formula	symmetry	method	result
bismuth metasilicate (Bi₂SiO₅)	Cmc2₁	r²SCAN	phononic thermal conductivity κph parallel to the crystallographic a axis at 300 K from the BTE at the r2SCAN level 1.07 W/m·K; lattice contribution to the thermal conductivity along b at 300 K (Boltzmann transport, r2SCAN meta-GGA) 1.73 W/m·K; lattice contribution to the c-axis thermal conductivity at 300 K from Boltzmann transport theory at the r2SCAN level 3.22 W/m·K; MFP below which phonons contribute 50% of κ_lat at 300 K (r²SCAN, BTE) 4.3 nm; direction-averaged phonon thermal conductivity of the isotopically pure crystal at 300 K from the Boltzmann transport equation with r2SCAN 2.01 W/m·K; Γ_4ph/Γ_total of heat-carrying phonons at 300 K (r2SCAN, BTE) 18.9 %
Pt₃ZnO₆	Cmmm	r2SCAN+U	ρ 11.06 g/cm^3; E_compound − E_competing phases -33 meV per atom